Computed values

r²SCAN predicts that bcc W(110) surface with one N adatom per surface cell (lateral cell area of 114 Å²) (remark: not checked against measurements) has a fraction of reflected electrons that keep their in-plane wavevector of 0.70 and a fraction of electrons reflected into another band of 0.20.
PBEsol on r2SCAN+rVV10 geometries gives rutile-type TiO2 with 2 substitutional Nd on the Ti sublattice and 1 vacancy on the O sublattice per 16-formula-unit cell (stress-free P1 cell, most stable atomic arrangement found, axes from the ideal rutile unit cell (a ≤ b)) (remark: not checked against measurements; the rutile cell is partly reconstructed; the rutile cell can't hold a distortion that may lower it) a mean Born effective charge of Ti along a of 5.47 e, a mean Born effective charge of Ti along b of 5.56 e, a mean Born effective charge of Ti along c of 6.50 e, a mean Born effective charge of Nd along a of 4.04 e, a mean Born effective charge of Nd along b of 4.14 e and a mean Born effective charge of Nd along c of 4.84 e.
r2SCAN on r2SCAN+rVV10 geometries predicts that a C atom (in C4H10NSi; bonded to 2 H and C, and to 2 Ru of the surface) of reacted SiH3(NEt2) (split into C4H10NSi (on Ru) and 3 × H (on Ru)) on Ru(0001) (clean surface) (0.99 nm⁻² coverage) (remark: other products may be lower) has a Bader charge of C (ground state) of -0.28 e, a Bader charge of C (with the core hole, counting its charge) of -1.04 e and an adsorbate's gain of Bader electrons with the core hole (which overstates the charge transfer) of 0.78.
r2SCAN+rVV10//rev-vdW-DF2 gives MoI4 adsorbed on the (110) facet of Mo5Si3 with Si as the terminating layer (remark: the same calculation in rev-vdW-DF2 missed its lab check on binding energies; some starts fell apart, so it may be short-lived) a harmonic free energy of adsorption at 10 Pa (200 °C) of -2.00 eV, a harmonic free energy of adsorption at 10 Pa (300 °C) of -1.70 eV and a harmonic free energy of adsorption at 10 Pa (400 °C) of -1.40 eV.
r2SCAN+rVV10 gives rock salt Ga0.75Sc0.25N with Gd on 16.7% of the cation sites (stress-free, one quasi-random Ga28Sc12Gd8N48 cell) an effective coordination number of N of 4.6 and a mean bond length of N of 2.130 Å.
RPBE//r2SCAN+rVV10 predicts that the reaction EtOH → OEt* + H* (by O-H scission; EtOH = ethanol) on bare Mo(110) slab (surface cell area 1.12 nm²) (remark: r2SCAN+rVV10 missed its lab check on barriers) has an activation barrier (from the adsorbed state) of 0.29 eV and a transition-state energy (relative to the separated reactants) of 0.16 eV.
rev-vdW-DF2//r2SCAN+rVV10 predicts that tricarbonyl(1,3-cyclohexadiene)ruthenium adsorbed on amorphous SiO2 with 4.1 F per nm² (coverage 0.69 per nm², intact) (remark: not checked against measurements; one small patch, and a learned potential made the glass; the surface is metastable, as it has a lower form) has an adsorption energy (negative if bound) of -0.65 eV.
DD-RSH-CAM gives Li on Zr's site in ZrO2 (Pca21) (remark: this charge state isn't settled) a distance from the Li atom to its nearest neighbour, O (charge +3) of 1.84 Å, a displacement of the Li atom from the lattice site (charge +3) of 0.76 Å, a distance from the Li atom to its nearest neighbour, O (charge +2) of 1.89 Å and a displacement of the Li atom from the lattice site (charge +2) of 0.76 Å.
HSE06-D3(BJ)//r2SCAN+rVV10 gives the reaction O-H* + GaEt3 → O-GaEt2* + C2H6 (first ligand exchange) on hydroxyl-covered α-Al2O3(0001) surface bearing 15.3 bridging OH groups nm⁻² (1.37 nm² supercell) (remark: r2SCAN+rVV10 missed its lab check on barriers; a higher saddle may lie on the way; a lower path may exist) an activation barrier (from the adsorbed state) of 1.30 eV, a transition-state energy (relative to the separated reactants) of -0.05 eV, a reverse barrier (from the adsorbed products) of 1.97 eV and an overall barrier (largest rise from any state to a later one, desorption included) of 1.30 eV.
ωB97X-D3(BJ) predicts that gaseous NHCl (name: chlorohydridonitrogen) has a zero-point energy of 0.342 eV.
ωB97X-D3(BJ) predicts that gaseous GeFBr⁺ (doublet, cation of: bromofluorogermylene) has a harmonic wavenumber (mode 1 of 3 in ascending order) of 154 cm-1, a harmonic wavenumber (mode 2 of 3 in ascending order) of 310 cm-1 and a harmonic wavenumber (mode 3 of 3 in ascending order) of 789 cm-1.
transition-state theory on r2SCAN+rVV10 (no better than guessing on published processes) predicts that the initial uptake of bis(cyclopentadienyl)ruthenium after the inhibitor butanal (100 Pa; a full layer wherever it stays) on bare ruthenium(0001) versus amorphous SiO2, OH coverage 4.1 nm⁻² (10 Pa precursor partial pressure) (remark: this method missed its lab check on sticking probabilities; first steps on ideal surfaces, not a film's selectivity; one patch of a glass that a learned potential made; the slab has a lower form; this approach missed its lab check on selectivity; uptake on Ru(0001) may be too high) has a log10 of the uptake rate on Ru(0001) over that on SiO2 (150 °C) of 1.9, a log10 of the uptake rate on Ru(0001) over that on SiO2 (250 °C) of 0.6 and a log10 of the uptake rate on Ru(0001) over that on SiO2 (350 °C) of -0.2.
HSE06 (relaxed in HSE06) gives N on O's site in amorphous In-Ga-Zn oxide (In:Ga:Zn = 2:3:1) (at an O site originally bonded to Ga at 1.84 Å, Ga at 1.85 Å, In at 2.16 Å) (remark: a learned potential made the glass; not checked against measurements, and a related check on crystals missed; the RPA puts such levels lower in energy; one site in one model) a transition level below conduction band (+1/-1) of 1.41 eV.
rev-vdW-DF2//r2SCAN+rVV10 gives the reaction Ru(PhEt)(Et-chd) → Ru(PhEt)* + Et-chd* (Ru(PhEt)(Et-chd) = (1-ethyl-1,4-cyclohexadiene)(ethylbenzene)ruthenium) at a full inhibitor layer of pyridine (bound by pyridine → C5H4N* + ½ H2; 4.5 per nm²) on bare TiN(100) (1.78 nm² cell) (remark: not checked against measurements; a structure isn't fully relaxed; a surface atom is drawn up, over an unknown barrier; from a constrained structure, not a true saddle; its electronic state is in doubt) an activation barrier (from the adsorbed state) of 7.16 eV.
rev-vdW-DF2 gives Me-amd adsorbed on Al/Ni-terminated NiAl(110) precovered with 4.9 CN per nm² (1.64 nm² cell, Me-amd: N,N'-dimethylacetamidinate) a shortest bond from adsorbate N to surface Al of 1.94 Å, a longest C-N bond length within the adsorbate of 1.47 Å and a C-C bond length within the adsorbate of 1.51 Å.
DD-PBE0 gives F_i in a-In-Ga-O (In:Ga = 1:5) (site where it relaxes to a fluoride ion in charge state -1, F coordinated to two In atoms at 2.15 and 2.30 Å, EF at the CBM, relative to ½F2) (remark: a learned potential made the glass; not checked against measurements; one site in one model) a formation energy (charge -1) of -3.48 eV.
scalar-relativistic r2SCAN predicts that a pair of neutral Li and Be atoms in vacuum (positive sign corresponds to δ+ on Be, lowest electronic state obtained) has a dipole moment (1.2 Å apart) of -1.93 D, a dipole moment (1.3 Å apart) of -3.08 D, a dipole moment (1.4 Å apart) of -3.01 D, a dipole moment (1.5 Å apart) of -2.98 D, a dipole moment (1.6 Å apart) of -2.98 D and a dipole moment (1.8 Å apart) of -3.18 D.
RPA+rSE@PBEsol//r2SCAN+rVV10 gives H2S adsorbed on Si(111), with one CH3 on each top Si atom (coverage 0.87 per nm², intact) (remark: not checked against measurements) an adsorption energy (negative if bound) of -0.12 eV.
r2SCAN on HSE06 geometries gives Na on Ga's site in wurtzite GaN (P63mc) (charge -1, spin 1/2, about Cs symmetry, nucleus: Ga with 4 N at 1.87 to 1.98 Å, 3.96 Å from the atom with the most spin, mean of 2 alike) (remark: the isotropic part lacks core polarization; in a test radical the isotropic part was over 25% off the all-electron value) an isotropic ⁶⁹Ga hyperfine coupling a of -9.30 MHz and an axial ⁶⁹Ga hyperfine coupling b (A∥ = a + 2b) of 0.26 MHz.
r2SCAN+rVV10 gives ZrO2 in the polar orthorhombic Pca2_1 structure with Al replacing 6.25% and Gd replacing 6.25% of the cations, charge-balanced by vacancies on 3.12% of the O sites (relaxed lattice parameters and positions (zero stress), one Zr28Al2Gd2O62 SQS, no configurational averaging) (remark: a more distorted form of the stress-free polar phase is lower) an effective coordination number of Al of 5.3, a mean bond length of Al of 1.918 Å, an effective coordination number of Zr of 6.4, a mean bond length of Zr of 2.133 Å, an effective coordination number of Gd of 6.2 and a mean bond length of Gd of 2.283 Å.
detailed balance with unit sticking on rev-vdW-DF2 predicts that Al(N(CH3)2)3(ads) on Al3Sc(111) terminated by a mixed Al/Sc layer (remark: this method missed its lab check on binding energies) has a log10 of the desorption rate constant in s⁻¹ (200 °C) of -2.4, a log10 of the desorption rate constant in s⁻¹ (300 °C) of 1.2 and a log10 of the desorption rate constant in s⁻¹ (400 °C) of 3.8.
ωB97X-D3(BJ) gives gaseous CdBr (name: cadmium monobromide) a Cd-Br distance of 2.482 Å.
HSE06 (partly with r2SCAN force constants) + T-matrix and Boltzmann transport predicts that Cl in an interstitial position in C (Fd-3m, No. 227) (charge +1, defect conc. 1E20 cm-3, w/o free-carrier scattering) (remark: the same calculation in r2SCAN missed its lab check on dopants that give free carriers; from a small supercell, whose images affect the defect strongly) has a lattice thermal conductivity at 200 K of 1070 W/(m K), a lattice thermal conductivity at 400 K of 469 W/(m K) and a lattice thermal conductivity at 600 K of 398 W/(m K).
r²SCAN predicts that Ti-substituted Pca2₁ ZrO2, 6.25% of cation sites ((111) thin film under 0% biaxial strain, one quasirandom Zr30Ti2O64 supercell) (remark: not checked against measurements) has a lattice constant a of 5.291 Å, a lattice constant b of 5.048 Å and a lattice constant c of 5.079 Å.
ωB97M-V without VV10//ωB97X-D3(BJ) predicts that gaseous WS2 (name: tungsten disulfide) (remark: not checked against measurements; a ground state's spin is unsure) has a mean static electronic polarizability of 13.8 Å³.
r2SCAN+rVV10 gives one Ru atom on free-standing monolayer 1H-MoSe2 with two Se vacancies, one in each face and as close as they can be (where it lands) (remark: this method missed its lab check) a distance from the sheet's mid-plane of 1.91 Å.
DD-r2SCAN predicts that Be on In's site in bixbyite In2O3 (Ia-3) (on the In site with 6 O neighbours at a mean 2.19 Å, net spin 1 μB at charge 0 and 0 μB at charge -1) (remark: the same atoms are lower as another defect; the host also self-traps holes; such values missed their lab check) has a vertical emission energy if radiative (hole capture at charge -1) of 0.61 eV and a vertical photoionization energy (hole release from charge 0) of 2.94 eV.
r²SCAN predicts that an O atom (bonded to 2 Ga and 1 Zn; 2.93 Å from the defect) at interstitial H (charge -1; as H on metal; nearest metals Ga at 1.6 Å, In at 2.3 Å, Zn at 2.7 Å, Ga at 3.0 Å and Ga at 3.0 Å) in low-density amorphous InGaZnO4 (4.75 g/cm³) (remark: not checked against measurements; a learned potential made the glass; usually not the lowest form at this charge; includes a lasting rearrangement of the glass; without the cell's charged background, about 0.2 eV higher per unit of positive charge; with the core hole its sign may differ) has an initial-state O 1s binding-energy shift (relative to its element's mean in the defect-free film) of -0.14 eV and an initial-state O 1s binding-energy shift (relative to the same atom without the defect) of -0.05 eV.
harmonic transition-state theory on RPBE//rev-vdW-DF2 predicts that the reaction CO* → C* + O* on Si-terminated CoSi2(111) precovered with 3.6 CO per nm² (supercell area of 1.12 nm²) has a log10 of the forward rate constant in s⁻¹ (200 °C) of -13.2, a log10 of the forward rate constant in s⁻¹ (300 °C) of -8.8, a log10 of the forward rate constant in s⁻¹ (400 °C) of -5.7, a log10 of the backward rate constant in s⁻¹ (300 °C, per site at unit coverages) of 8.8 and a log10 of the reaction probability per collision from the gas (300 °C, if the layer doesn't block it) of -20.6.
HSE06-D3(BJ)//r2SCAN+rVV10 gives the reaction [C4H9O3P]H* + Hf(OtBu)4 → [C4H9O3P]Hf(OtBu)3* + tBuOH (Hf(OtBu)4 = tetrakis(tert-butoxo)hafnium) at a full inhibitor layer of butylphosphonic acid (bound by BuPO3H2 + OH* → PC4H10O3* + H2O; 3.3 per nm²), less one molecule per cell, on a-HfO2 with a surface OH coverage of 6.7 per nm² (surface cell area 1.19 nm²) (remark: not checked against measurements; one patch of a glass that a learned potential made) a transition-state energy (relative to the separated reactants) of -0.48 eV.
ωB97M-V/SMD//B3LYP-D4 gives the aqueous cleavage of the Ga-N bond of Ga(OH)2(H2O)-NHGa(OH)2(H2O) (a cluster model of GaN) by Cl⁻ (3 further explicit waters, etchant at 1 mol/L, a path on which the metal first binds the new group) (remark: this method missed its lab check; in ωB97M-V/SMD it lies below a neighboring minimum, so is no barrier from that side; includes the metal's uptake of water; the metal may hold too few waters; forms with a further bridge, which can be much lower, were left out) a Gibbs energy of the first transition state relative to the separated reactants (Ga-Cl forms and H transfer, 25 °C) of 1.0 kJ/mol.
PBEsol on HSE06 geometries gives a complex of the N self-interstitial and H in an interstitial position in AlN (charge +1, spin 1/2, about C1 symmetry, nucleus: Al with 4 N at 1.83 to 1.90 Å, 2.66 Å from the atom with the most spin) a quadrupole coupling eQVzz/h of ²⁷Al of 12.5 MHz and a net spin on the atom (in its Voronoi cell) of 0.020 electrons.